First-principles data

r2SCAN+rVV10 predicts that a free-standing (010) slab of monoclinic (P21/c) HfO2 with 6 cation layers (bare slab subjected to a biaxial strain of +3%) (remark: not checked against measurements) has an interlayer separation Δz between cation planes 1 and 2 (plane 1 at the surface, two-face average) of 2.321 Å, an interlayer separation Δz between cation planes 2 and 3 (plane 1 at the surface, two-face average) of 2.587 Å and an interlayer separation Δz between cation planes 3 and 4 (plane 1 at the surface, two-face average) of 2.509 Å.

r2SCAN+rVV10 predicts that an unsupported (111) nanosheet comprising 3 cationic layers of c-ZrO2 (Fm-3m) (uncovered surfaces, symmetry kept fixed) (remark: not checked against measurements; keeps its phase only while its symmetry is held) has an interlayer separation Δz between cation planes 1 and 2 (plane 1 at the surface, two-face average) of 2.897 Å.

r2SCAN+rVV10 predicts that a substrate-free Hf0.5Zr0.5O2 film with a thickness of 6 cation layers, cut parallel to the (010) plane of the polar Pca21 crystal (spontaneous polarization along c, Hf/Zr/Hf/Zr plane sequence, top and bottom surfaces each with 4 H2O added per 27 Å²) (remark: not checked against measurements) has an interlayer separation Δz between cation planes 1 and 2 (plane 1 at the surface, two-face average) of 2.323 Å, an interlayer separation Δz between cation planes 2 and 3 (plane 1 at the surface, two-face average) of 2.697 Å and an interlayer separation Δz between cation planes 3 and 4 (plane 1 at the surface, two-face average) of 2.341 Å.

r2SCAN+rVV10 predicts that a substrate-free TiO2 film (tetragonal rutile, P42/mnm) with (100) orientation and 6 layers of cations (clean surface) (remark: not checked against measurements) has an interlayer separation Δz between cation planes 1 and 2 (plane 1 at the surface, two-face average) of 2.238 Å, an interlayer separation Δz between cation planes 2 and 3 (plane 1 at the surface, two-face average) of 2.338 Å and an interlayer separation Δz between cation planes 3 and 4 (plane 1 at the surface, two-face average) of 2.267 Å.